DFT results

1T-PtSe2 (space group P-3m1), Al substituting for Pt, 1 in 9
functional: rev-vdW-DF2
average DOS within approximately ±0.4 eV of the Fermi level: 0.250 states/eV per atom